Calculations on Ba$_2$MnO$_6$Te (Fm$\bar{3}$m, #225) ((001)-plane biaxial strain: +1.5%, cell clamped out of plane) with r²SCAN+rVV10 (remark: not the ground state) yield a net spin moment of 0.5 Bohr magnetons per atom.